Ir$_{9}$HfSc$_{2}$ in No. 123, N$_{i}^{0}$, 24-atom simulation cell, with respect to the elemental phases / DFT (PBEsol) / formation energy: 0.67 eV
Zn$_{3}$Pd$_{8}$P$_{2}$ in No. 65 / DFT (PBEsol) / electronic density of states near the Fermi level (within about 0.4 eV): 0.259 states/eV per atom